Calculated properties

crystal	symmetry	case	functional	remark	result
AlN (000-1) surface, H-covered	-	neutral Sc atom on Al's site, H on 75% of the outermost-layer atoms, 1.00 nm² cell	RPBE//r2SCAN+rVV10	r2SCAN+rVV10 missed its lab check	segregation energy from the sixth atomic layer to the second atomic layer (negative if favourable) -0.03 eV; segregation energy from the sixth atomic layer to the fourth atomic layer (negative if favourable) -0.17 eV
gaseous Ti(NEt2)2	-	name: bis(diethylamido)titanium	G0W0@ωB97X-D3(BJ)//ωB97X-D3(BJ)	not checked against measurements	binding energy of occupied level 1 (counted from the highest, with levels of like energy grouped) 5.8 eV; binding energy of occupied level 2 (counted from the highest, with levels of like energy grouped) 6.5 eV; binding energy of occupied level 3 (counted from the highest, with levels of like energy grouped) 7.7 eV; binding energy of occupied level 4 (counted from the highest, with levels of like energy grouped) 8.0 eV; binding energy of occupied level 5 (counted from the highest, with levels of like energy grouped) 10.3 eV; binding energy of occupied level 6 (counted from the highest, with levels of like energy grouped) 10.5 eV
near-interface V_N, Si$_{3}$N$_{4}$ on the polar faces of GaN	-	2.2 Å inside the a-Si$_{3}$N$_{4}$ layer, measured from interface 2 with the N-face (000-1) of GaN, site bonded to 3 Si atoms	DFT (r2SCAN)	one site in one model; one charge is only metastable; not converged with the cell's size; the same calculation in HSE06 missed its lab check	transition level above valence band of GaN (+1/0) 2.78 eV
interstitial hydrogen near the interface between amorphous HfO$_{2}$ and the underlying amorphous In$_{2}$O$_{3}$	-	z = 3.2 Å into a-In$_{2}$O$_{3}$ (z = 0 at interface 1), nearest bonded atoms 1 O at q = +1 and 1 In at q = -1	hybrid DFT (HSE06)	one site in one model	net spin moment (charge state +1) 0.00 μB; length of the H atom's shortest bond, to O (charge state +1) 0.973 Å; intrinsic atomic orbital (IAO) charge of the H atom (charge state +1) 0.37 e
β-gallia	C2/m	calcium on the gallium site paired with hydrogen at an interstitial site (Ca$_{\mathrm{Ga}}$–H$_{\mathrm{i}}$), Ga site (6 × O, 1.94–2.07 Å), q = 0	DFT (r2SCAN)	-	Bader charge of O (one atom 3.0 Å from the defect's centre) -1.32 e; Bader charge of O (mean over 3 atoms 3.1 Å from the defect's centre) -1.31 e; Bader charge of Ga (one atom 3.3 Å from the defect's centre) 1.90 e; Bader charge of O (one atom 3.4 Å from the defect's centre) -1.31 e; Bader charge of O (one atom 3.5 Å from the defect's centre) -1.30 e; Bader charge of Ga (one atom 3.6 Å from the defect's centre) 1.99 e
HCl adsorbed on silicon-terminated PtSi(011) (lattice axes b < a < c) with a precoverage of 6.3 Cl per nm²	-	A = 1.58 nm²	rev-vdW-DF2	this method missed its lab check on clean surfaces	adsorption energy (negative if bound) -0.16 eV; change in adsorption energy from the clean surface (positive if weaker) 0.08 eV
zirconium trialuminide	I4/mmm	freestanding 0.96-nm-diameter nanowire oriented along the [110] direction, D0₂₃ structure, 24 atoms per repeat unit, composition Al$_{18}$Zr$_{6}$, 300 K, current along the wire axis	PBEsol on rescaled r2SCAN geometries	not checked against measurements; functionals differ widely on its moments	ballistic conductance (Fermi level shifted by -0.2 eV) 2.84 G₀; ballistic conductance (Fermi level shifted by -0.1 eV) 1.84 G₀; ballistic conductance (Fermi level shifted by +0.1 eV) 4.71 G₀; ballistic conductance (Fermi level shifted by +0.2 eV) 3.98 G₀
aluminium	Fm-3m	copper diffusing by the vacancy mechanism, substitutional on the Al site, paired with V_Al	PBEsol on r2SCAN geometries	not checked against measurements	migration barrier (in all three dimensions) 0.59 eV; top of the highest hop in which the guest moves (above the lowest guest-vacancy pair) 0.59 eV; solute-vacancy binding energy (positive if they attract) -0.03 eV
rearranged form of hydroxylated tetragonal SrTiO3(001), SrO-ended, with OH that bridge two Sr and lattice OH, after adsorbing 3.3 HCl per nm²	-	removal of one surface atom as SrCl2(g), 1.21 nm² cell	rev-vdW-DF2//r2SCAN+rVV10	not checked against measurements; a rebuilt layer, which a real surface needn't reach; an upper bound	removal energy (at the easiest site found, with any ligands taken from the surface) 4.47 eV
gas-phase dissociation WO2(OtBu)2 → WO2(OtBu) + OtBu	-	-	r2SCAN-D4//ωB97X-D3(BJ)	not checked against measurements	bond dissociation energy at 0 K 4.76 eV
HfO$_{2}$(-111) (monoclinic, fluorinated, F coverage 18.3 nm⁻²)	-	surface Hf atom (bonded to 3 O, 4 F and H; 2.2 Å below the adsorbate-free surface's top heavy atom) beside intact adsorbed Si2H6, adsorbate coverage of 0.76 per nm²	r2SCAN ΔSCF on r2SCAN+rVV10 geometries	its lab check passed, but had no case like this; the surface is metastable, as it has a lower form; less sure for a transition metal in a compound	initial-state part of the Hf 4f7/2 shift (relative to the substrate's own line) 0.76 eV
4H-SiC	P63mc	P on Si's site next to a vacancy of C, on the hexagonal site of Si and the quasi-cubic site of C, net spin 1 μB at charge 0 and 0 μB at charge -1	HISS	-	mass-weighted displacement ΔQ between the charge states (0/-1) 2.40 amu^½ Å; largest displacement of an atom between the charge states (0/-1) 0.33 Å
decomposition of CH$_{3}$CHCHC* to CH$_{3}$CCHC* and H* on the Sc/Si-terminated (010) surface of ScSi indexed with c < a < b	-	-	RPBE//rev-vdW-DF2	not checked against measurements	reaction energy (each species adsorbed separately) -0.06 eV
BiSbTe$_{3}$	P2/m	oxygen on the tellurium site (O$_{\mathrm{Te}}$), ordered alloy, site 2n, 1 × Sb + 2 × Bi at ⟨d⟩ = 3.04 Å, defect-favouring growth conditions, Δμ(O) = -2.2 eV and Δμ(Te) = 0 eV vs. the elements	r2SCAN+rVV10 with HSE06 band edges	an unsure finite-size correction; a lower state may be missing; the defect may not keep this charge in a larger cell; not checked against measurements	formation energy with Fermi level at valence band top (charge -2) 2.79 eV
a single Ni adatom at a B step (with a triangular microfacet) of Cu(111)	-	-	DFT (PBEsol)	the same calculation in r2SCAN+rVV10 missed its lab check on barriers	hopping barrier on the upper terrace 0.051 eV; hopping barrier along the step's foot 0.392 eV; barrier for descending the step by a hop, from its upper edge 0.771 eV; Ehrlich-Schwoebel barrier by a hop (descent saddle less terrace saddle) 0.718 eV; barrier for descending the step by exchange, from its upper edge 0.095 eV; Ehrlich-Schwoebel barrier by exchange (descent saddle less terrace saddle) 0.042 eV
amorphous In-Ga-Zn oxide (In:Ga:Zn = 2:1:1)	-	O atom (bonded to 3 In and 1 Zn; 2.52 Å from the defect) at interstitial H (charge +1; as a hydroxyl; nearest metals Zn at 2.5 Å, In at 2.5 Å, Ga at 2.7 Å, In at 2.7 Å and In at 2.9 Å)	HSE06 on r2SCAN geometries	such values missed their lab check; a learned potential made the glass; includes a lasting rearrangement of the glass	quadrupole coupling C_Q of ¹⁷O 1.81 MHz
Si(100)-(2×1), with one Cl on each dimer atom	-	etch step Cl(g) → Cl (on its neighbour Si), with the surface's C-Si (the named bond) parted (the first reaction of Cl• near the C-Si dimer bond of (*Si)2(*SiCl)CCl; C in place of the reacting Si atom), 1.18 nm² cell	r2SCAN+rVV10	its electronic state is in doubt; without the halogen atom's spin-orbit coupling	zero-point correction to the reaction energy (from the separated reactants to the product) 0.04 eV
the reaction Si2H6* → SiH3SiH2* + H* on Mo(321) precovered with 10.8 F per nm²	-	1.11 nm² cell	rev-vdW-DF2	not checked against measurements; an adsorbate has partly split; an adsorbed state may be short-lived; it may split as it lands	reaction energy (each species adsorbed separately) 0.01 eV
gas-phase proton-transfer reaction WCl$_{3}$F$_{2}$ + HF → WCl$_{2}$F$_{3}$ + HCl	-	-	PBE0-D3(BJ)//ωB97X-D3(BJ)	the same calculation in ωB97M-V missed its lab check on activation energies; the saddle lies below the separated products; strong spin-orbit coupling is left out	activation enthalpy at 298 K (from separated reactants, doublet path) -22.6 kJ/mol
the reaction AlH(CH3)2* → AlH(CH3)* + CH3* on Al-terminated Al3Ti(110) precovered with 17.1 Al per nm²	-	1.4 nm² cell	optB88-vdW//rev-vdW-DF2	the same calculation in rev-vdW-DF2 missed its lab check on clean surfaces' barriers; the barrier may be too high, as the path starts above the reactants' lowest state; the clean surface's value is doubtful	energy of the transition state less that on the clean surface, both relative to the gas 0.66 eV
amorphous Ga-Zn oxide (Ga:Zn = 2:1)	-	Zn atom (bonded to 4 O and 1 H; to 4 O without the defect; 1.87 Å from the defect) at an O vacancy with one H 2.5 Å away (charge -1; as H on metal; the missing O was bonded to 2 Ga and 2 Zn; the metals nearest to the vacant site are Zn at 1.6 Å, Ga at 2.1 Å, Ga at 2.2 Å, Zn at 2.4 Å and Ga at 3.6 Å)	DFT (r2SCAN)	such values missed their lab check; a learned potential made the glass; metals trap two of the electrons	quadrupole coupling C_Q of ⁶⁷Zn -14.6 MHz; field-gradient asymmetry η 0.70
the gas-phase ligand exchange Rh(CH2CHCH2)(CO)2 + In(CH3)3 → Rh(CH3)(CO)2 + In(CH2CHCH2)(CH3)2	-	-	ωB97X-D3(BJ)	-	Rh-C distance (new bond in the first product) 2.04 Å; Rh-C Mayer bond order (new bond in the first product) 0.86; Hirshfeld charge on the Rh in the first product 0.23 e; In-C distance (new bond in the second product) 2.18 Å; In-C Mayer bond order (new bond in the second product) 1.17; Hirshfeld charge on the In in the second product 0.56 e
homogeneous gas reaction MoOCl$_{3}$ + SiF$_{2}$ → MoO(SiClF$_{2}$)Cl$_{2}$ (bond insertion)	-	-	ωB97X-D3(BJ)	-	Mo-Cl distance (reacting bond in the first reactant) 2.24 Å; Mo-Cl Mayer bond order (reacting bond in the first reactant) 1.09; Hirshfeld charge on the Mo in the first reactant 0.76 e
amorphous In-Ga-Zn-O (In:Ga:Zn = 2:3:1)	-	Ga atom (bonded to 5 O; 3.21 Å from the defect) at an O vacancy holding one H (charge +1; as H on metal; the missing O was bonded to 1 In and 2 Ga; nearest metals Ga at 1.8 Å, In at 1.9 Å, Ga at 2.8 Å, Ga at 3.3 Å and Ga at 3.4 Å)	LAK on r2SCAN geometries	such values missed their lab check; a learned potential made the glass; the sign means little, as η is near 1	quadrupole coupling C_Q of ⁷¹Ga 8.8 MHz
amorphous oxide of In and Zn in the atomic ratio 5:1	-	In atom (bonded to 6 O; to 5 O without the defect; 2.80 Å from the defect) at interstitial H (charge +1; as a hydroxyl; nearest metals Zn at 2.5 Å, Zn at 2.5 Å, In at 2.7 Å, In at 2.7 Å and In at 2.8 Å)	HSE06 on r2SCAN geometries	such values missed their lab check, which had only other elements; a learned potential made the glass	quadrupole coupling C_Q of ¹¹⁵In 186 MHz
acid hydrolysis of the Si–H bond in SiF$_{3}$-H by aqueous H$_{3}$O⁺	-	with 3 extra explicit water molecules and 1 M etchant, via an associative route	DLPNO-CCSD(T)/CBS//B3LYP-D4 plus ωB97M-V/SMD solvation	this method missed its lab check; probably too high, as the hydronium must stay beside the bond	Gibbs energy barrier at 25 °C (largest rise from the reactants or any minimum reached first) 117.0 kJ/mol; log10 of the Eyring rate per bond in s⁻¹ (25 °C, 1 mol/L of etchant) -7.7
ordered Hf$_{0.5}$Zr$_{0.5}$O$_{2}$	Pc	lanthanum on the zirconium site paired with tantalum on the hafnium site (La$_{\mathrm{Zr}}$–Ta$_{\mathrm{Hf}}$), polar orthorhombic phase, Hf and Zr in alternate (001) planes, charge +1, spin 1/2, about C1 symmetry, nucleus: O with 1 O at 2.07 Å, 1 Hf at 2.08 Å, 1 Zr at 2.12 Å and 1 La at 2.32 Å, with the most spin	r2SCAN on HSE06 geometries	a lower, rearranged state exists; in a test radical the isotropic part was over 25% off the all-electron value	isotropic ¹⁷O hyperfine coupling a -83.2 MHz; axial ¹⁷O hyperfine coupling b (A∥ = a + 2b) -81.1 MHz
amorphous oxide of In and Zn in the atomic ratio 2:1	-	In atom (bonded to 5 O; 3.22 Å from the defect) at two interstitial H from a split H2 (charge 0; as one H on metal and a hydroxyl; the metals nearest to either H are Zn at 1.6 Å, Zn at 2.4 Å, In at 2.5 Å, Zn at 2.6 Å and In at 2.7 Å)	HSE06 on r2SCAN geometries	such values missed their lab check, which had only other elements; a learned potential made the glass	quadrupole coupling C_Q of ¹¹⁵In 217 MHz
amorphous In-Zn oxide (In:Zn = 1:5)	-	random O atom, defect-free	LAK with a full core hole on r2SCAN geometries	such values missed their lab check; a learned potential made the glass	onset of the O K-edge absorption (where the cross-section reaches 0.25 Mb, with 1 eV broadening, calibrated to ZnO's measured peak, mean over the 20 sites where it's bonded to 1 In and 3 Zn) 531.75 eV; onset of the O K-edge absorption (where the cross-section reaches 0.25 Mb, with 1 eV broadening, calibrated to ZnO's measured peak, mean over the 16 sites where it's bonded to 4 Zn) 531.96 eV; centroid of the O K-edge absorption (over 528 to 548 eV, with 1 eV broadening, calibrated to ZnO's measured peak, mean over 48 sites) 538.53 eV; centroid of the O K-edge absorption (over 528 to 548 eV, with 1 eV broadening, calibrated to ZnO's measured peak, lowest of 48 sites) 538.06 eV; centroid of the O K-edge absorption (over 528 to 548 eV, with 1 eV broadening, calibrated to ZnO's measured peak, highest of 48 sites) 538.93 eV; scatter (1σ) of the centroid of the O K-edge absorption (over 48 sites) 0.20 eV
amorphous In-Ga oxide (In:Ga = 1:2)	-	In atom (bonded to 5 O; 3.51 Å from the defect) at an O vacancy holding one H (charge -1; as H on metal; the missing O was bonded to 2 In and 1 Ga; nearest metals In at 1.9 Å, In at 1.9 Å, Ga at 1.9 Å, In at 3.3 Å and Ga at 3.5 Å)	LAK on r2SCAN geometries	such values missed their lab check, which had only other elements; a learned potential made the glass; metals trap two of the electrons, and in HSE06 such forms are almost never as stable as charge +1	quadrupole coupling C_Q of ¹¹⁵In -64 MHz
amorphous In-Ga-Zn oxide (In:Ga:Zn = 1:4:1)	-	In atom (bonded to 6 O; 2.52 Å from the defect) at an O vacancy (charge +2; the missing O was bonded to 1 In and 3 Ga; nearest metals Ga at 2.1 Å, Ga at 2.2 Å, Ga at 2.3 Å, In at 2.5 Å and Ga at 3.1 Å)	HSE06 on r2SCAN geometries	such values missed their lab check, which had only other elements; a learned potential made the glass; includes a lasting rearrangement of the glass	quadrupole coupling C_Q of ¹¹⁵In 202 MHz
InGaZnO$_{4}$ (amorphous, quench rate = 3 K/ps)	-	Ga atom (bonded to 4 O; 2.89 Å from the defect) at an O vacancy with one H 2.3 Å away (charge -1; as H on metal; the missing O was bonded to 2 In and 1 Ga; the metals nearest to the vacant site are Ga at 1.4 Å, In at 1.8 Å, In at 2.2 Å, Ga at 3.3 Å and Zn at 3.5 Å)	DFT (r2SCAN)	not checked against measurements; a learned potential made the glass; metals trap two of the electrons, and in HSE06 such forms are almost never as stable as charge +1; without the cell's charged background, about 0.2 eV higher per unit of positive charge; with the core hole its sign may differ	initial-state Ga 1s binding-energy shift (relative to its element's mean in the defect-free film) 0.18 eV; initial-state Ga 1s binding-energy shift (relative to the same atom without the defect) 0.03 eV